First-principles data

According to ωB97M-V//ωB97X-D3(BJ), gaseous SnI3 (name: tin triiodide) has a ΔE for cation relaxation from the neutral equilibrium structure of -0.71 eV and an energy of the optimised anion relative to the vertically formed anion of -0.75 eV.
According to harmonic transition-state theory on r²SCAN+rVV10//rev-vdW-DF2, the reaction Ru(EtCp)2* → Ru(EtCp)* + (EtCp)* on Ru(0001) precovered with 0.6 (EtCp) per nm² (surface cell area 1.59 nm²) (remark: the same calculation in rev-vdW-DF2 missed its lab check on clean surfaces' barriers; DFT didn't follow the whole path; may be too fast, as any rise to the separated fragments isn't counted) has a log10 k_fwd (s⁻¹) at 200 °C of -0.6, a log10 k_fwd (s⁻¹) at 300 °C of 1.8 and a log10 k_fwd (s⁻¹) at 400 °C of 3.4.
At the LAK level, LuNiSi2 (Cmcm) (r2SCAN structure, axes a < c < b) shows a G/A (ballistic) across (111) of 0.561 ×10¹⁵ S/m².
At the ωB97M-V//r²SCAN+rVV10 level, the reaction Ru(tmm)(CO)3 → Ru(tmm)(CO)2* + CO (Ru(tmm)(CO)3 = tricarbonyl(trimethylenemethane)ruthenium) at a full inhibitor layer of acetic acid (bound by AcOH + OH* → C2H3O2* + H2O; 0.7 per nm²) on methylated amorphous SiO2 (a model of SiOCH), with 2.8 Si-CH3 and 1.4 OH per nm² (1.45 nm² cell) (remark: not checked against measurements; an unconfirmed saddle; one patch of a glass that a learned potential made; the slab may have a lower form) shows a ΔETS (vs. separated reactants) of 1.02 eV, a ΔE‡ (from the adsorbed state) of 1.58 eV and a ΔETS, inhibited minus uninhibited surface, each at its best site of -0.09 eV.
According to DFT (PBEsol), a single Al adatom on bare GaAs(110) (unreacted with the surface) (remark: the same calculation in r2SCAN+rVV10 missed its lab check) has an adatom binding energy Eb, free-atom reference (positive = bound) of 2.52 eV.
At the r²SCAN+rVV10 level, Ta(110) with adsorbed SF6 and no other surface species or termination layer (coverage 0.81 per nm², reacted: split into SF (on Ta) and 5 × F (on Ta), 5 S-F bonds opened) (remark: this method missed its lab check; other products may be lower) shows a reaction energy for chemisorption from the gas, with reaction at the surface (negative = exothermic) of -16.81 eV.
At the r²SCAN+rVV10//rev-vdW-DF2 level, a (110) slab of titanium silicide (TiSi) (Pnma, No. 62) (outer planes as cut: Si/Si/Ti/Ti at depths of 0.0/0.3/0.7/1.2 Å, axes: 6.5 × 3.6 × 5.0 Å) (remark: not checked against measurements) shows a surface energy per unit area (at mid-range chemical potentials) of 2.2 J/m².
According to PBE0-D3(BJ), the gas-phase reaction MoO2(acac)2 → MoO2(acac) + acac (acac: acetylacetonate) (remark: not checked against measurements) has a heat of reaction, ΔH, at 298 K of 296.6 kJ mol⁻¹ and a ΔS_rxn (298 K, 1 bar) of 220 J/(mol K).
According to HSE06 on r²SCAN geometries, an O vacancy holding one H (charge 0; with one electron trapped on metals) in non-crystalline In-Zn oxide of metal composition In:Zn = 1:2 (remark: not checked against measurements; a learned potential made the glass; such forms are almost never the stable ones; most sites may ionize in a larger cell) has a σ of the entire EPR pattern (In, Ga and H hfs), avg. of 5 sites of 266.3 mT, a square root of the second central moment of the full In, Ga and H EPR hyperfine pattern, minimum over 5 sites of 4.9 mT, a second-moment width √M2 of the whole EPR spectrum from In, Ga and H hyperfine couplings (highest of 5 sites) of 594.8 mT and a 1σ variation in the total rms hyperfine broadening of the ESR spectrum by In, Ga and H nuclei over 5 sites of 215.0 mT.
At the ωB97M-V/SMD//B3LYP-D4 level, the aqueous reaction Y(OH)2(H2O)-OSi(OH)3 + F⁻ (Y–O cleavage, Y silicate cluster model) (3 additional explicit water molecules, 1 M etchant, pathway in which the metal first binds the incoming group) (remark: this method missed its lab check; includes the metal's uptake of water; the metal may hold too few waters; forms with a further bridge, which can be much lower, were left out) shows an electronic energy of the reactant complex relative to the isolated reactants of -125.1 kJ mol⁻¹, a ΔE_elec of TS1 (Y-F formation) vs. separated reactants of -106.0 kJ mol⁻¹, an electronic energy of intermediate I1 (bond retained, non-aqua ligand newly attached to the metal) measured from the separated-reactant limit of -140.6 kJ mol⁻¹, an electronic energy of the second transition state (2 hydrogen transfers) with respect to the isolated reactants of -100.9 kJ mol⁻¹, a ΔEel of INT2 vs. separated reactants (scissile bond intact, new non-aqua ligand on the metal) of -118.1 kJ mol⁻¹ and an electronic energy of the exit-channel complex relative to the separated-reactant asymptote of -102.1 kJ mol⁻¹.
At the CCSD(T)//ωB97X-D3(BJ) level, the gas-phase dissociative ionization e⁻ + GeMe3F → GeMe2F⁺ + CH3 + 2 e⁻ (remark: not checked against measurements) shows a thermochemical reaction threshold ΔE(0 K) of 10.58 eV.
According to r²SCAN-D4//ωB97X-D3(BJ), gaseous W(CO)5(NH3) (name: amminepentacarbonyltungsten) (remark: not checked against measurements) has a vertical ionization energy of 7.79 eV, an IE_ad of 7.74 eV, a vertical electron affinity of 0.87 eV, an AEA of 1.09 eV and a vertical detachment energy of the anion of 1.10 eV.
According to transition-state theory on HSE06-D3(BJ)//r²SCAN+rVV10, the reaction Mo(cht)(CO)3 → Mo(cht)(CO)2* + CO (Mo(cht)(CO)3 = tricarbonyl(cycloheptatriene)molybdenum) on Si(100)-(2×1), with one H on each dimer atom (1.18 nm² cell, gas at 10 Pa) (remark: r2SCAN+rVV10 missed its lab check on sticking probabilities; with estimated vibrations) has a common logarithm of the net per-site reaction rate in s⁻¹ at 150 °C, competition from other reactions ignored of -12.3, a common logarithm of the net per-site reaction rate in s⁻¹ at 250 °C, competition from other reactions ignored of -10.1, a common logarithm of the net per-site reaction rate in s⁻¹ at 350 °C, competition from other reactions ignored of -8.6 and a common logarithm of the net per-site reaction rate in s⁻¹ at 450 °C, competition from other reactions ignored of -7.5.
According to DFT (r2SCAN), Ce-doped tetragonal ZrO2 (P42/nmc) with 6.25% of the cation sites substituted (in-plane cell vectors of the polar phase's (111) plane scaled by +1% biaxial strain, own orientation of lowest energy, one special quasi-random Zr30Ce2O64 cell) (remark: the same calculation in r2SCAN+rVV10 missed its lab check) has a tr(ε^S)/3 (static, relative) of 67.5, a static κ normal to the film at fixed strain, fourfold axis about 55° off the film normal of 41.5, a smallest principal static relative permittivity, strain-clamped of 19.0, an intermediate principal static dielectric constant at constant strain of 55.2 and a highest principal static relative permittivity at constant strain of 128.3.
According to harmonic transition-state theory on optB88-vdW//rev-vdW-DF2, the reaction Ta(N(CH3)2)(NH)* → Ta(N(CH3)2)* + NH* on N-terminated ε-TaN(10-11) (remark: the same calculation in rev-vdW-DF2 missed its lab check on barriers; the saddle has no imaginary mode on a rigid slab) has a log10 k_fwd (s⁻¹) at 200 °C of 5.0, a log10 k_fwd (s⁻¹) at 300 °C of 6.6, a log10 k_fwd (s⁻¹) at 400 °C of 7.7 and a log10 of the reverse rate constant in s⁻¹ at 300 °C, per site at unit coverages of 8.0.
According to r²SCAN+rVV10, the reaction Si-H + H2O → Si-OH + H2 of one molecule with one Si-H bond in silicon-rich amorphous SiN:H network in which H makes up 13% of the atoms (Si52N56H16 cell) (at one 1.49 Å bond picked as typical, with the attacked Si bonded to 1 H, 1 N and 2 Si, and the leaving H to 1 Si) (remark: not checked against measurements; the glass is a bond-switching model) has a ΔE(free molecule + empty glass → pre-reaction complex) of -0.73 eV.